First-principles data

Formula & Theory & Remark & Adsorption energy relative to the free atom (negative = bound) [eV] \\
\hline
individual iridium atom adsorbed on the (100) surface of copper under an equibiaxial compressive strain of 3% & r²SCAN+rVV10 & this method missed its lab check on metal adatoms & -4.952 \\
lone Cl ad-atom on Ru(0001) & DFT-PBEsol & not checked against measurements & -4.250 \\
lone Co adatom on the In-alloyed Mo(110) surface, with In in 25% of top-layer sites & DFT-PBEsol & the same calculation in r2SCAN+rVV10 missed its lab check on metal adatoms; the added element's arrangement is assumed & -4.959 \\